Within DD-PBE0 on HSE06 geometries, a Zn-on-Zr substitution (ZnZr) in monoclinic ZrO2 (charge -1, spin 1/2, about C1 symmetry, nucleus: Zr with 7 O at 2.08 to 2.20 Å, 2.08 Å from the atom with the most spin) (remark: this charge is never the stable one; the isotropic part is numerically unsure by about 3 MHz; the isotropic part lacks core polarization) is found to have an isotropic ⁹¹Zr hyperfine coupling a of 12.6 MHz.